At the r²SCAN level, HfVAu4 (P4/mmm) shows a V-site μ_spin magnitude (incl. SOC) of 2.24 μ_B.
At the r²SCAN+rVV10 level, C₁₄H₁₇FN₂O₂S (P2₁, #4) shows an electron effective mass of 7.00 mₑ.
At the r²SCAN+rVV10 level, AsTe₂Zr₂ (R3̄m, #166) shows a Zr 4d contribution to N(EF) in states per eV per Zr atom of 0.58, an As 4s contribution to N(EF) in states per eV per As atom of 0.008, an As 4p contribution to N(EF) in states per eV per As atom of 0.081, a Te 5s contribution to N(EF) in states per eV per Te atom of 0.007 and a Te 5p contribution to N(EF) in states per eV per Te atom of 0.18.
According to r²SCAN+rVV10 shifted to the HSE06 gap, NaTl3Np2S6 (C2/m) has a long-wavelength refractive index of 2.66, an electronic dielectric constant of 7.07, a n at 589 nm of 2.99, a birefringence in the long-wavelength limit of 0.208, an optical anisotropy Δn (589 nm) of 0.278 and an optical absorption edge at 1 μm⁻¹ (direct transitions only) of 1.90 eV.
According to r²SCAN+rVV10, GaLaSb₂ (C222₁, #20) has a real part of the dielectric function at 633 nm of 8.9 and an ε2 at 633 nm of 16.
At the r²SCAN level, TiTa3C2As2 (P3m1) shows an Im ε_inter at ħω = 3 eV of 15 and an Im ε_inter at ħω = 5 eV of 11.
According to r²SCAN shifted to the HSE06 gap, Zn3(PO4)2 (P21/c) has a refractive index at 589 nm for light polarized nearly perpendicular to the ab plane of 1.70, a 589 nm refractive index along an indicatrix axis inclined at 8° to a of 1.72 and a refractive index at 589 nm for light polarized along b of 1.74.
According to r²SCAN, Mn₃Rh₁₃ (Amm2, #38) has a computed VBM–CBM gap of 0.00 eV.
At the r²SCAN+rVV10 level, iridium-193 Mössbauer spectra of Ca₂IrNi (R3m, #160) shows a δIS (Ir, rel. to Ir metal) of 2.24 mm/s.
According to r²SCAN, Au₂Ga₂ScY (P3̄m1, #164) has a reflectance at a wavelength of 450 nm of 43 %, a reflectance at a wavelength of 550 nm of 50 %, a reflectance at a wavelength of 633 nm of 51 % and a reflectance at a wavelength of 650 nm of 50 %.
At the r²SCAN+rVV10 level, Ag₂BiSbSr₂ (P6̄m2, #187) shows a B/G of 1.57, a longitudinal wave speed cL of 3.52 km/s, a transverse wave speed cT of 2.06 km/s, an average speed of sound of 2.29 km/s, a θ_Debye of 222 K and a κph,min of 0.45 W m⁻¹ K⁻¹.
At the r²SCAN level, BaZn2 (Imma) shows a mean Bader effective charge QB of Ba of 1.09 e and a mean Bader effective charge QB of Zn of -0.55 e.